formula & system & functional & remark & segregation energy from its most stable site in bulk Cu (negative if bound) [eV] \\
\hline
Ga diffusion along the coincidence interface of Cu(111) with β-Si3N4(0001) & matched at 9:1 surface cells, rotated by 0°, Si3N4 strained by -0.3% and -0.3% & RPBE & the same calculation in r2SCAN missed its lab check; an idealized interface & -0.15 \\
N diffusion along the coincidence interface of Cu(111) with Ta-terminated WC-type TaN(0001) & 4:3 lattice match, 30° rotation, strains of -0.6% and -0.6% in TaN & r²SCAN & this method missed its lab check; an idealized interface & -2.77 \\
Ag interface diffusion at the Cu(111) ∥ Ti(0001) CSL interface & 4:3 lattice match, 30° rotation, strains of -0.6% and -0.6% in Ti & RPBE & the same calculation in r2SCAN missed its lab check; an idealized interface; may depend on the cell's width & -0.12 \\
hydrogen diffusion along the Σ5 (210)[001] symmetric tilt grain boundary in fcc copper & - & r²SCAN & this method missed its lab check & -0.28 \\
Ga diffusion along the coincidence interface of Cu(111) with N-terminated TiN(111) & matched at 4:3 surface cells, rotated by 30°, TiN strained by -2.4% and -2.4% & RPBE & the same calculation in r2SCAN missed its lab check; an idealized interface & 0.00 \\